DFT results

TiNi (titanium nickelide) (Pnma, No. 62) was studied in DFT-r2SCAN, where its rigidity modulus equals 42 GPa and its E equals 116 GPa. In experiments on TiNi (austenite, Pm-3m), the Young's modulus is 83 GPa (approximate value). In experiments on TiNi (phase not stated), the shear modulus is 27 GPa (parent (austenite) phase).

Within r²SCAN+rVV10, Hg2P2Se6 (C2/m, No. 12) is found to have a magnetic moment per atom of 0.0 μB per atom.

Within r²SCAN+rVV10, the (01-15) surface of BeGaAsTe (R3m) (remark: may be polar) is found to have a surface energy per unit area of 0.9 J m-2.

CuSi2O5 (Pnma, No. 62) was studied in r²SCAN+U+rVV10, where its volume per atom equals 12 Å^3/atom.

Within r²SCAN+U, Li2FeO3 (C2/m, No. 12) is found to have a density of 3.80 g cm⁻³ and an energy above the lowest-energy combination of other phases of 1 meV/atom.

CsYZnTe3 (Cmcm, No. 63) was studied in HSE06+D3, where its magnetic moment per atom equals 0.0 μB per atom.

Mg2TeSe (I-42d) was studied in r²SCAN+rVV10, where its E_form equals -1.2 eV per atom.

Within DFT-HSE06, BaFeO3 (I4/mmm) is found to have a computed energy gap of 0.0 eV.

KCa4Fe2TiSbO11 (P21, No. 4) was studied in DFT-r2SCAN, where its density equals 3.91 g cm⁻³, its energy above the lowest-energy combination of other phases equals 29 meV/atom and its E_coh equals 5.43 eV per atom.

BiIn31Sn8S32 (R3, No. 146) was studied in HSEsol, where its computed energy gap equals 1.5 eV.

LiCo3Ga4 (Im-3m, No. 229) was studied in r²SCAN+rVV10, where its volume per atom equals 12 Å^3/atom.

The (001) surface of ScHf3O6 (Cmm2) was studied in DFT-r2SCAN, where its surface energy per unit area equals 1.4 J m-2.

CdSe (C2/m) (no spin) was studied in DFT-HSE06, where its computed energy gap equals 0.7 eV. Measurements on CdSe (hexagonal) find a band gap of 1.75 eV (A valence band).

Within DFT-r2SCAN, Ba8PdTa16O24(PO3)(PO4)15 (R3, No. 146) is found to have an E_form of -2.9 eV per atom.

Ag at an interstitial site in GeO2 (germanium(IV) oxide) (Cm, No. 8) was studied in DFT-r2SCAN (remark: may include the filling of a band), where its binding energy of an extra silver atom to the host lattice equals -1.06 eV.

BaIr4Al4 (P4/mmm) was studied in r²SCAN+rVV10, where its magnetic moment per atom equals 0.0 μB per atom.